Computed values

Q: What does DFT-r2SCAN give for trigonal Al5 As1 Ga1 P5 [#156]?
A: The lattice constant a is 3.895 angstrom and the cell length c is 19.08 angstrom.

Task: estimate the r2SCAN+D3(BJ) result for substitutional rhodium on the platinum site (Rh_Pt) (site 4 of 4) in trigonal ordered PtS₀.₂₅Se₁.₇₅ [#156] (1 in 12).
Answer: lattice constant a 3.712 angstrom, cell length c 20.34 angstrom, average bond length at the dopant site (6 nearest neighbors) 2.481 angstrom and volumetric strain based on volume per atom -2.444 %